DFT results

Formula & Symmetry & Method & Volume per atom [Å³ per atom] \\
\hline
Na2MgPdH6 & Fm-3m & DFT (PBEsol) & 10.4 \\